Computed values

La2Hf2O7 glass, reaction La-O + H2O → La-OH + H-O of one molecule with one La-O bond, 2.5 Å bond (low-product choice), La attacked with 7 O neighbours, leaving O with 2 Hf and 1 La neighbours at 105° and 108° to the bond; r2SCAN+rVV10 (remark: this method missed its lab check on reaction energies; a learned potential made the glass; other bonds change too; the search is unsure in glasses with a metal; the attacked bond doesn't fully break; the energy may include a settling of the glass); reaction energy (from the free gas and the empty glass, negative if favourable) -1.83 eV
non-crystalline In–Ga–Zn oxide with [In]:[Ga]:[Zn] = 2:3:1, Zn atom (neighbours O at 1.96, 1.99, 2.04 and 2.18 Å; nearest metal Ga at 2.85 Å; 5.02 Å from the defect) at an O vacancy (charge +1; the missing O was bonded to 1 In and 2 Ga; nearest metals In at 1.4 Å, Ga at 2.0 Å, Ga at 2.4 Å, In at 3.3 Å and Zn at 3.5 Å); r²SCAN (remark: not checked against measurements; a learned potential made the glass; the isotropic part lacks core polarization; this form is never the stable one in HSE06); isotropic ⁶⁷Zn hyperfine coupling 6.8 MHz; principal ⁶⁷Zn hyperfine value (smallest in size) 6.4 MHz; principal ⁶⁷Zn hyperfine value (middle in size) 6.5 MHz; principal ⁶⁷Zn hyperfine value (largest in size) 7.6 MHz